When substitutional Ni on the Si site at the Si-core 90° Shockley partial in cubic SiC in #216 (Burgers vector 1/6⟨112⟩, line along ⟨110⟩, glide plane (111), core structure: glide set, with the double-period reconstruction, one defect per 12.3 Å of line) is calculated with HSE06 on r2SCAN geometries (remark: the same calculation in r2SCAN missed its lab check in Si), the binding energy to the dislocation (positive = attractive) for a mid-gap Fermi level, charge state 0 at the core and -1 in the bulk is 2.40 eV, the segregation energy to the dislocation for charge state +2, sign chosen so that positive means attraction is 3.97 eV, the segregation energy to the dislocation for charge state +1, sign chosen so that positive means attraction is 3.01 eV, the segregation energy to the dislocation for charge state 0, sign chosen so that positive means attraction is 2.59 eV and the segregation energy to the dislocation for charge state -1, sign chosen so that positive means attraction is 1.91 eV.
We ran DFT-r2SCAN on Mn on B's site at the B core of the 30° Shockley partial in BP in F-43m (Burgers vector 1/6⟨112⟩, line along ⟨110⟩, glide plane (111), core structure: glide set, with its core atoms paired along the line, one defect per 12.8 Å of line) (remark: this method missed its lab check in Si) and found that its binding energy to the dislocation (positive = attractive) for a mid-gap Fermi level, charge state 0 at the core and -1 in the bulk is 1.88 eV, its segregation energy to the dislocation for charge state +1, sign chosen so that positive means attraction is 2.13 eV and its segregation energy to the dislocation for charge state 0, sign chosen so that positive means attraction is 1.72 eV.
When substitutional Mg on the In site at the In-core 90° Shockley partial in cubic InP in #216 (Burgers vector 1/6⟨112⟩, line along ⟨110⟩, glide plane (111), core structure: glide set, with the double-period reconstruction, one defect per 16.7 Å of line) is calculated with DFT-r2SCAN (remark: this method missed its lab check in Si; includes the potential of a charged line, which depends on the cell), the dislocation binding energy for a Fermi level 0.54 eV above the valence band maximum, positive if attractive is 0.57 eV and the dislocation binding energy for a Fermi level 1.03 eV above the valence band maximum, positive if attractive is 0.00 eV.
When Cr substituting for Si at the 90° Shockley partial in cubic Si in #227 (Burgers vector 1/6⟨112⟩, line along ⟨110⟩, glide plane (111), core structure: glide set, with the double-period reconstruction, one defect per 15.4 Å of line) is calculated with HSE06 on r2SCAN geometries (remark: the same calculation in r2SCAN missed its lab check), the dislocation binding energy for a Fermi level 0.09 eV above the valence band maximum, positive if attractive is 0.59 eV and the dislocation binding energy for a Fermi level 0.97 eV above the valence band maximum, positive if attractive is 1.16 eV.
We ran DFT-r2SCAN on Cr_Ga at the As-core Lomer edge dislocation in cubic GaAs in #216 (Burgers vector 1/2⟨110⟩, line along ⟨110⟩, glide plane (001), core structure: 5/7 ring, one defect per 16.0 Å of line) (remark: this method missed its lab check in Si; may be much too strong, as the cell's other dislocations add to the shear; the crystal between the cell's cores is strongly sheared) and found that its segregation energy to the dislocation for charge state 0, sign chosen so that positive means attraction is 0.60 eV.
We ran r2SCAN on PBEsol geometries on Ge on Ta's site at the 1/2⟨111⟩ 71° mixed dislocation in Ta in Im-3m (Burgers vector 1/2⟨111⟩, line along ⟨111⟩, glide plane (110), one defect per 8.5 Å of line) (remark: this method missed its lab check) and found that its defect–dislocation binding energy, positive for attraction is 0.97 eV.
We ran DFT-r2SCAN on C on B's site at the perfect screw dislocation in BN in F-43m (Burgers vector 1/2⟨110⟩, line along ⟨110⟩, lowest core structure found, one defect per 10.2 Å of line) (remark: this method missed its lab check in Si) and found that its dislocation binding energy for a Fermi level 1.66 eV above the valence band maximum, positive if attractive is 0.90 eV and its dislocation binding energy for a Fermi level 3.68 eV above the valence band maximum, positive if attractive is 3.82 eV.
When Cl on S's site at the S core of the 30° Shockley partial in ZnS in F-43m (Burgers vector 1/6⟨112⟩, line along ⟨110⟩, glide plane (111), core structure: glide set, unreconstructed, one defect per 15.2 Å of line) is calculated with DFT-r2SCAN (remark: this method missed its lab check in Si; includes the potential of a charged line, which depends on the cell), the dislocation binding energy for a Fermi level 0.99 eV above the valence band maximum, positive if attractive is 1.40 eV and the dislocation binding energy for a Fermi level 2.47 eV above the valence band maximum, positive if attractive is 1.40 eV.
We ran dielectric-dependent r2SCAN hybrid on r2SCAN geometries on carbon on the aluminum sublattice at a threading mixed dislocation with b = 1/3⟨11-23⟩ in hexagonal AlN in #186 (Burgers vector 1/3⟨11-23⟩, line along [0001], glide plane (1-100), lowest core structure found, one defect per 10.0 Å of line) (remark: the same calculation in r2SCAN missed its lab check in Si; may not be converged with the cell's size) and found that its segregation energy to the dislocation for charge state +1, sign chosen so that positive means attraction is 4.69 eV.
We ran r2SCAN on PBEsol geometries on substitutional Ru (Ag site) at the 1/2⟨110⟩ dislocation of edge character in cubic Ag in #225 (Burgers vector 1/2⟨110⟩, line along ⟨112⟩, glide plane (111), one defect per 9.9 Å of line) (remark: this method missed its lab check; relaxed with another moment than this method's) and found that its defect–dislocation binding energy, positive for attraction is -0.03 eV.
When O substituting for C at the 30° Shockley partial in cubic C in #227 (Burgers vector 1/6⟨112⟩, line along ⟨110⟩, glide plane (111), core structure: glide set, with its core atoms paired along the line, one defect per 10.1 Å of line) is calculated with DFT-r2SCAN (remark: this method missed its lab check in Si), the segregation energy to the dislocation for charge state 0, sign chosen so that positive means attraction is 3.29 eV, the segregation energy to the dislocation for charge state +1, sign chosen so that positive means attraction is 3.05 eV and the segregation energy to the dislocation for charge state -1, sign chosen so that positive means attraction is 3.91 eV.
When Cd on Al's site at the Sb core of the 30° Shockley partial in AlSb in F-43m (Burgers vector 1/6⟨112⟩, line along ⟨110⟩, glide plane (111), core structure: glide set, with its core atoms paired along the line, one defect per 17.5 Å of line) is calculated with dielectric-dependent r2SCAN hybrid on r2SCAN geometries (remark: the same calculation in r2SCAN missed its lab check in Si; includes the potential of a charged line, which depends on the cell), the segregation energy to the dislocation for charge state -1, sign chosen so that positive means attraction is 0.45 eV.
When Nb-site Ru impurity at the screw dislocation (b = 1/2⟨111⟩) in cubic Nb in #229 (Burgers vector 1/2⟨111⟩, line along ⟨111⟩, one defect per 8.5 Å of line) is calculated with r2SCAN on PBEsol geometries (remark: this method missed its lab check in other metals; only the best place tried, as it's hardly bound or is repelled), the defect–dislocation binding energy, positive for attraction is -0.04 eV.
We ran dielectric-dependent r2SCAN hybrid on r2SCAN geometries on interstitial Na at the Lomer edge dislocation in Ge in Fd-3m (Burgers vector 1/2⟨110⟩, line along ⟨110⟩, glide plane (001), core structure: 5/7 ring, one defect per 16.1 Å of line) (remark: the same calculation in r2SCAN missed its lab check in Si; an electronic state is unsure; the crystal between the cell's cores is strongly sheared) and found that its segregation energy to the dislocation for charge state +1, sign chosen so that positive means attraction is 1.31 eV.
When Li_Ga at the perfect basal screw dislocation in hexagonal GaN in #186 (Burgers vector 1/3⟨11-20⟩, line along ⟨11-20⟩, core structure: shuffle set, in the middle of a six-membered ring, one defect per 12.7 Å of line) is calculated with dielectric-dependent r2SCAN hybrid on r2SCAN geometries (remark: the same calculation in r2SCAN missed its lab check in Si), the segregation energy to the dislocation for charge state -2, sign chosen so that positive means attraction is 1.04 eV.